First-principles data

Ta2NbV3N6 (#174)
functional: PET-OMat-S (machine-learned potential)
elastic modulus C44: 170.6 GPa
highest Gamma-point phonon wavenumber of the calculated cell: 705.6 1/cm
alloy formation enthalpy from the P-6 parent compounds TaVN2 and NbVN2: 3.480 meV atom⁻¹

Si3Ge2Sn (#156)
functional: SevenNet-0 (machine-learned potential)
elastic modulus C44: 22.37 GPa